Crystal & System & Method & Remark & ZPL for capture of a valence-band hole (initial charge state -2) [eV] & Franck-Condon shift d$_{FC}$ for capture of a hole by a center of charge -2 [eV] & Mean phonon energy of the q → q + 1 hole-capture transition with q = -2 [meV] & Lower-bound Huang-Rhys factor for capture of a hole by the defect with charge -2 & Classical barrier for nonradiative hole capture in charge state -2 [eV] & PL peak position for radiative hole capture by the -2 charge state [eV] \\
\hline
α-quartz SiO$_2$ & Cu substitutional on Si & DD-RSH-CAM & this method missed its lab check on levels & 6.02 & 1.32 & 99 & 13.4 & 4.17 & 4.70 \\